DFT results

We ran vdW-DF3-opt1 on Ag2 Ge1 Mg1 Se4 [I-4] and found that its formation enthalpy is -0.44 eV atom⁻¹. We ran LDA on Cs2YSbTe4 [P2/m] (remark: doubtful: it includes the strain energy of another functional's geometry) and found that its formation enthalpy is -0.96 eV atom⁻¹. We ran PBEsol on Bi2 La1 Pd1 [P4/nmm] and found that its formation enthalpy is -0.75 eV atom⁻¹. We ran PBEsol on β-molybdenum digermanide [I4/mmm] and found that its formation enthalpy is -0.24 eV atom⁻¹. When As2 Au3 Cs1 Rb2 [R-3m] is calculated with PBEsol, the formation enthalpy is -0.47 eV atom⁻¹. When Hf2 Zn1 Zr3 [P4/mmm] is calculated with rVV10, the formation enthalpy is -0.07 eV atom⁻¹. When Pb2 S3 Se1 Zn2 [Pm] is calculated with SevenNet-0 (machine-learned potential), the formation enthalpy is -0.59 eV atom⁻¹. When ordered HgSe<sub>0.25</sub>Te<sub>0.75</sub> [Pmm2] is calculated with r2SCAN, the formation enthalpy is -0.21 eV atom⁻¹. We ran HSE06 on Lu1 Mg1 N1 O1 [P4/mmm] and found that its formation enthalpy is -2.21 eV atom⁻¹. When Li1 Ni5 [P4/mmm] is calculated with PET-OMat-S (machine-learned potential), the formation enthalpy is 0.02 eV atom⁻¹. We ran PBEsol on Bi1 O2 S1 Sc1 [P4mm] and found that its formation enthalpy is -2.06 eV atom⁻¹. We ran PET-OMat-S+D3(BJ) (machine-learned potential) on Hf2 S5 Se3 Sn2 [Cm] and found that its formation enthalpy is -1.03 eV atom⁻¹. We ran r2SCAN on NaSrSeCl [R3m] and found that its formation enthalpy is -2.12 eV atom⁻¹. When Ca2MgTe3 [P-3m1] is calculated with LDA, the formation enthalpy is -1.42 eV atom⁻¹. We ran r²SCAN+D3(BJ) on Pt1 S3 Se1 Sn1 [Cm] and found that its formation enthalpy is -0.52 eV atom⁻¹. We ran OFR2 on Hf1 P2 Sc1 V2 [I4mm] and found that its formation enthalpy is -1.12 eV atom⁻¹.